free pair of neutral ruthenium and indium atoms, most stable electronic state found
functional: scalar-relativistic r2SCAN
HOMO energy at 0.35 Å: -4.78 eV
HOMO energy at 0.4 Å: -5.01 eV
HOMO energy at 0.45 Å: -5.04 eV
HOMO energy at 0.5 Å: -5.17 eV
HOMO energy at 0.6 Å: -4.73 eV
HOMO energy at 0.7 Å: -4.99 eV

fluorine-passivated wurtzite ZnO(101̄0) with 11.9 fluorine atoms per nm², ligand transfer F* + Hacac → acac* + HF, which hands acac to a top Zn atom (originally bonded to 4 F and 1 O), A = 1.34 nm² per surface cell
functional: HSE06-D3(BJ)//r2SCAN+rVV10
remark: r2SCAN+rVV10 missed its lab check on barriers; a higher saddle may lie on the way; the surface is metastable, as it has a lower form
E_a from the adsorbed state: 0.60 eV
ΔE_TS (relative to the separated reactants): -0.49 eV
reverse barrier from the adsorbed products: 0.05 eV
overall activation barrier including product desorption (maximum energy increase from any state to a subsequent one): 0.70 eV

gaseous CrO3, name: chromium trioxide
functional: ωB97X-D3(BJ)
distance from the chromium centre to a ligand oxygen atom: 1.560 Å
O–Cr–O valence angle: 117 deg

aqueous [Ni(OH)₃(H₂O)₃] complex, octahedral, spin multiplicity 2
functional: ωB97M-V/SMD//B3LYP-D4 with no outer waters
lowest Ni–OH WBI: 0.42
largest Ni–hydroxide Wiberg bond order: 0.52
smallest Ni–O(water) Wiberg bond index (WBI): 0.15
Ni–H₂O Wiberg bond order (highest value): 0.20